Simulation summary

Q: What does one-shot HSE06 on r2SCAN+rVV10 orbitals and geometries give for a Pca2_1 Hf0.5Zr0.5O2 (001) slab in vacuum (6 cation layers) (polar axis c, Hf and Zr in alternate planes, with 2 H2O taken up on each face per 26 Å² cell, faces named by its polarization as cut) (remark: not checked against measurements; the film left that phase as it relaxed, and what it became depends on the search)?
A: The surface excess energy per unit area relative to the parent crystal and gaseous H2O at 0 K, averaged over both sides is -0.120 J/m² and the E_rel w.r.t. monoclinic P21/c bulk and H2O(g) at 0 K is 33.8 meV per cation.

Task: estimate the PBEsol on r2SCAN+rVV10 geometries result for a free-standing (011) film of 5 cation layers cut from polar orthorhombic (Pmn21) HfO2 (indexed on a 3.4 × 5.1 × 3.8 Å cell, at +1.5% biaxial strain, bare) (remark: not checked against measurements; includes the effect of the field from its faces' net charge).
Answer: (E_slab − N·E_bulk)/(2A), with E_bulk at the same strain as the slab 1.249 J/m² and energy with respect to strain-free monoclinic bulk (P21/c) 479.4 meV per cation

Q: What does PBEsol on r2SCAN+rVV10 geometries give for a Pca2_1 ZrO2 (001) slab in vacuum (6 cation layers) (polar axis c, 1×2 cell, with 3 × (F⁻ added on the positive face and O replaced by F on the negative face) per 53 Å² cell) (remark: not checked against measurements; includes the effect of the field from its faces' net charge)?
A: The excess energy normalised to surface area, averaged over both sides, taking the crystal and free HF and H2O at 0 K as zero is 0.432 J/m² and the ΔE vs. bulk m-phase (P21/c) and free HF and H2O at 0 K is 172.2 meV per cation.